formula & space group & experiment & method & remark & computed band gap [eV] \\
\hline
Mg1 O8 S2 Zn1 & P2$_{1}$/c & - & HSE06 & - & 6.88 \\
Cl5 Hg1 Na1 Tl2 & Cmc2$_{1}$ & - & r2SCAN+rVV10 & - & 2.20 \\
NaLa(CO3)2 & Pmc21 & - & HSE06 & - & 6.63 \\
SrMgZnSn2 & P4/nmm & - & r2SCAN & - & 0.00 \\
Cr1 O24 P6 Sb3 & R3 & - & HSE06 & - & 4.10 \\
Al1 Fe3 Pd12 & P4/mmm & - & r2SCAN & - & 0.00 \\
B4 Cu1 Er2 O10 & P2$_{1}$/c & - & HSE06 & 4f levels left out & 3.84 \\
C$_{20}$H$_{16}$Br$_{2}$CuN$_{8}$O$_{8}$ & P-1 & - & HSE06 & - & 2.96 \\
Li3MnF5 & P-1 & - & r2SCAN+U & - & 4.61 \\
Hf1 In1 Nb1 O6 & P-31c & - & HSE06 & - & 4.25 \\
SrFeP2O7 & P21/c & - & HSE06 & - & 4.23 \\
Co1 Ge2 Ir1 Nb2 & Pm & - & HSE06 & - & 1.42 \\
chalcopyrite BeSnP$_{2}$ & - & - & HSE06 & - & 1.64 \\
B3 Ir3 Pt1 & R-3 & - & r2SCAN & - & 0.00 \\
Mg2VPt3Sb3 & Cc & - & r2SCAN & - & 0.45 \\
F6 Ni1 Rb1 Sb1 & P3 & - & HSE06 & - & 5.37 \\
Ca2 Hf1 Pt4 Si3 & P-4m2 & - & r2SCAN & - & 0.00 \\
F6 Sr1 Ti1 & Fm-3m & - & HSE06 & - & 7.16 \\
Mn2 O10 P3 & P-1 & - & HSE06 & - & 2.52 \\
Ir1 O6 Rh1 Ta1 & P4$_{2}$nm & - & r2SCAN & - & 0.00 \\
Bi2 Fe1 Mn1 O6 & P1 & - & HSE06 & - & 2.72 \\
RbKPbO3 & C2/c & - & HSE06 & - & 2.89 \\
CsAgCuCl4 & P21/m & - & r2SCAN+rVV10 & - & 0.00 \\
RaAg2GeS4 & I-42m & - & HSE06 & - & 1.71 \\
C$_{13}$H$_{9}$CoN$_{5}$O$_{5}$ & C2/c & - & r2SCAN+rVV10 & - & 1.68 \\
Co1 Pd2 Se2 & Ibam & - & HSE06 & - & 0.00 \\
Pd2 Ti4 Zn1 & R-3m & - & r2SCAN & - & 0.00 \\
Hf1 S6 Sc2 Y1 & R3 & - & r2SCAN & - & 0.00 \\
As1 In3 Te3 & Cm & - & HSE06 & - & 0.45 \\
CuInS2 & Pnma & CuInS2 (chalcopyrite, I-42d): band gap 1.54 eV & HSE06 & - & 1.29 \\
Br1 Re3 Se4 & P2$_{1}$/c & - & HSE06 & - & 2.17 \\
Fe1 O13 Pb4 Sb3 & R3m & - & HSE06 & - & 2.30 \\